AlLaSiOx glass (Al:La:Si = 62:29:9) | r2SCAN+rVV10 (remark: a learned potential made the glass) | average Al Born effective charge Z*: 2.70 e | average La Born effective charge Z*: 3.95 e | average O Born effective charge Z*: -2.01 e | average Si Born effective charge Z*: 3.18 e
B–C glass (39 at.% B and 61 at.% C, 3.122 g/cc) | r2SCAN+rVV10 (remark: a learned potential made the glass; the glass is under strong stress) | harmonic specific heat at 500 K: 1.37 J/(g K) | harmonic specific heat at 600 K: 1.55 J/(g K)
As–Sb–Se glass (14 at.% As, 36 at.% Sb and 50 at.% Se) | r2SCAN+rVV10 (remark: a learned potential made the glass) | harmonic specific heat at 500 K: 0.262 J/(g K) | harmonic specific heat at 600 K: 0.263 J/(g K)
non-crystalline Zr–Ta–Ca–Ti (30 at.% Zr, 28 at.% Ta, 27 at.% Ca and 15 at.% Ti) | r2SCAN (remark: a learned potential made the glass) | material density: 6.208 g/cm³ | average number of nearest neighbors per atom: 12.15 | mean bond length: 3.267 Å | energy of formation ΔE_f: 0.279 eV per atom